DFT results

Calculations on a neutral silicon antisite on the iron site (Si_Fe) in Fe2Si3 (space group P-3m1) (30 atoms per supercell) with r2SCAN yield a mean outward shift of the defect site's first shell of neighbours of 0.089 Å and a largest shift of a host atom of 0.266 Å.
With rVV10, we obtain for a neutral tellurium antisite on the manganese site (Te_Mn) in MnTe2 (manganese ditelluride) (space group Cmcm) (24 atoms per supercell) a mean outward shift of the defect site's first shell of neighbours of 0.273 Å and a largest shift of a host atom of 0.276 Å.